compound	symmetry	method	computed band gap Eg [eV]	measured
Ba2ZnN2	I4/mmm	HSE06	1.24	-
Pb2GeS4	P21/c	HSE06	2.81	band gap = 2.29 eV (α, monoclinic)